formula, symmetry, system, functional, remark, result
Ba3Ga4O9, P-1, holes, HSE06 with spin–orbit coupling, "The holes are so heavy that they may hop rather than move in bands, which the calculation assumes", Seebeck coefficient at 900 K (doping 1e+18 per cm³) 836 μV/K; Seebeck coefficient at 900 K (doping 1e+19 per cm³) 637 μV/K; Seebeck coefficient at 900 K (doping 1e+20 per cm³) 439 μV/K; Seebeck coefficient at 900 K (doping 1e+21 per cm³) 242 μV/K
TlClO3, R3m, electrons, HSE06 with spin–orbit coupling, -, Seebeck coefficient at 900 K (doping 1e+18 per cm³) -754 μV/K; Seebeck coefficient at 900 K (doping 1e+19 per cm³) -556 μV/K; Seebeck coefficient at 900 K (doping 1e+20 per cm³) -360 μV/K; Seebeck coefficient at 900 K (doping 1e+21 per cm³) -178 μV/K
WMoSe3S, #187, free holes, r2SCAN with spin–orbit coupling, "The undoped crystal's own electrons and holes change the coefficient by 10 μV/K or more up to 10¹⁸ per cm³ at 600 K and up to 10¹⁹ at 900 K, and the second set's often at heavier doping and lower temperature too. Those values, of which some even have their sign reversed, hang on the gap, and on giving electrons and holes the same relaxation time. r2SCAN usually makes a gap too narrow. HSE06 gives these bands a gap of 0.79 eV", Seebeck coefficient at 900 K (doping 1e+18 per cm³) -30 μV/K; Seebeck coefficient at 900 K (doping 1e+19 per cm³) 345 μV/K; Seebeck coefficient at 900 K (doping 1e+20 per cm³) 240 μV/K; Seebeck coefficient at 900 K (doping 1e+21 per cm³) 107 μV/K
elpasolite Cs2KBiF6, -, conduction electrons, HSE06 with spin–orbit coupling, "The electrons are so heavy that they may hop rather than move in bands, which the calculation assumes", Seebeck coefficient at 900 K (doping 1e+18 per cm³) -784 μV/K; Seebeck coefficient at 900 K (doping 1e+19 per cm³) -586 μV/K; Seebeck coefficient at 900 K (doping 1e+20 per cm³) -386 μV/K; Seebeck coefficient at 900 K (doping 1e+21 per cm³) -180 μV/K
magnesium fluoride, #205, conduction electrons, HSE06 with spin–orbit coupling, -, Seebeck coefficient at 900 K (doping 1e+18 per cm³) -549 μV/K; Seebeck coefficient at 900 K (doping 1e+19 per cm³) -352 μV/K; Seebeck coefficient at 900 K (doping 1e+20 per cm³) -168 μV/K
BaLaMgTaO6, #216, conduction electrons, r2SCAN with spin–orbit coupling, "The electrons are so heavy that they may hop rather than move in bands, which the calculation assumes", Seebeck coefficient at 900 K (doping 1e+18 per cm³) -925 μV/K; Seebeck coefficient at 900 K (doping 1e+19 per cm³) -727 μV/K; Seebeck coefficient at 900 K (doping 1e+20 per cm³) -529 μV/K; Seebeck coefficient at 900 K (doping 1e+21 per cm³) -330 μV/K
Ta2NiS5, Cmcm, holes, r2SCAN with spin–orbit coupling, "The undoped crystal's own electrons and holes change the coefficient by 10 μV/K or more up to 10²⁰ per cm³ at 300 K, up to 10²⁰ at 600 K and up to 10²¹ at 900 K, and the second set's often at heavier doping and lower temperature too. Those values, of which some even have their sign reversed, hang on the gap, and on giving electrons and holes the same relaxation time. r2SCAN usually makes a gap too narrow. HSE06 gives these bands a gap of 0.46 eV", Seebeck coefficient at 900 K (doping 1e+18 per cm³) -30 μV/K; Seebeck coefficient at 900 K (doping 1e+19 per cm³) -29 μV/K; Seebeck coefficient at 900 K (doping 1e+20 per cm³) -15 μV/K; Seebeck coefficient at 900 K (doping 1e+21 per cm³) 32 μV/K
yttrium orthosilicate, #62, conduction electrons, HSE06 with spin–orbit coupling, -, Seebeck coefficient at 900 K (doping 1e+18 per cm³) -653 μV/K; Seebeck coefficient at 900 K (doping 1e+19 per cm³) -456 μV/K; Seebeck coefficient at 900 K (doping 1e+20 per cm³) -271 μV/K; Seebeck coefficient at 900 K (doping 1e+21 per cm³) -136 μV/K